Computed values

Task: estimate the r²SCAN+rVV10 result for 1-octanethiol adsorbed on a-HfO₂ with an OH site density of 6.7 sites/nm² (slab cell with a surface area of 2.39 nm²) (remark: not checked against measurements; one patch of a glass that a learned potential made).
Answer: molecular adsorption energy, E(surface + molecule) − E(surface) − E(molecule) -1.53 eV

Task: estimate the transition-state theory on rev-vdW-DF2//r²SCAN+rVV10 result for the reaction Si(OH)(OtBu)3 → Si(OH)(OtBu)2* + OtBu* (Si(OH)(OtBu)3 = tris(tert-butoxy)(hydroxy)silane) at a full inhibitor layer of aniline (bound by aniline → C6H6N* + ½ H2; 1.9 per nm²) on clean Ru(0001) surface (1.57 nm² surface unit cell, gas-phase pressure of 10 Pa) (remark: not checked against measurements; from a constrained structure, not a true saddle; the inhibitors move aside, over an unknown barrier; with estimated vibrations).
Answer: log10 of the rate constant from the adsorbed state in s⁻¹ at 250 °C -24.3

Task: estimate the transition-state theory on r²SCAN+rVV10 result for the reaction Ru(EtCp)(NC4H4) → C11H12NRu* + H* (by C-H scission, on the surface's metal atoms; Ru(EtCp)(NC4H4) = (ethylcyclopentadienyl)(pyrrolyl)ruthenium) at a full inhibitor layer of bis(dimethylamino)dimethylsilane (bound by SiMe2(NMe2)2 → SiC4H12N* + C2H6N*; 1.1 per nm²) on bare TiN(100) (1.78 nm² cell, gas at 10 Pa) (remark: not checked against measurements; an unconfirmed saddle; its electronic state is in doubt; with estimated vibrations).
Answer: Arrhenius activation energy at 250 °C, relative to the adsorbed state 1.58 eV, log10 of the prefactor of the reaction from the adsorbed state in s⁻¹ at 250 °C 13.1 and log10 of the rate constant from the adsorbed state in s⁻¹ at 250 °C -2.1

Q: What does transition-state theory on r²SCAN+rVV10 give for the reaction O-H* + Ru(EtCp)2 → O-Ru(EtCp)* + EtCpH (Ru(EtCp)2 = bis(ethylcyclopentadienyl)ruthenium) at a full inhibitor layer of (dimethylamino)dimethyl(3,3,3-trifluoropropyl)silane (bound by SiMe2(C2H4CF3)(NMe2) + H* → SiC5H10F3* + C2H7N; 2.1 per nm²), less one molecule per cell, on a-SiO₂ with an OH site density of 4.1 sites/nm² (1.45 nm² surface unit cell, gas-phase pressure of 10 Pa) (remark: not checked against measurements; from a constrained structure, not a true saddle; one patch of a glass that a learned potential made; the slab has a lower form; with estimated vibrations)?
A: The lg(r_net / s⁻¹) per site, competing pathways excluded, T = 150 °C is -21.0, the lg(r_net / s⁻¹) per site, competing pathways excluded, T = 250 °C is -17.6 and the lg(r_net / s⁻¹) per site, competing pathways excluded, T = 350 °C is -15.3.

Q: What does r²SCAN+rVV10 give for HfCl4 adsorbed on a full inhibitor layer of diethyl disulfide (bound by Et2S2 → 2 C2H5S*; 2.7 per nm²) on clean Cu(111) surface (slab cell with a surface area of 1.48 nm²) (remark: not checked against measurements)?
A: The molecular adsorption energy, E(surface + molecule) − E(surface) − E(molecule) is -0.79 eV.

Q: What does r²SCAN+rVV10 give for the reaction MoCl5 → MoCl4* + Cl* at a full inhibitor layer of aniline (bound by aniline → C6H6N* + ½ H2; 3.5 per nm²), less one molecule per cell, on W(110), with half a layer of O in threefold hollows (2×1) (1.70 nm² cell) (remark: an unconfirmed saddle)?
A: The net Bader charge of the reacting W atom at the TS is 0.55 e, the net Bader charge of the reacting O atom at the TS is -1.19 e, the net Bader charge of the reacting Mo atom at the TS is 1.75 e and the net Bader charge of the reacting Cl atom at the TS is -0.58 e.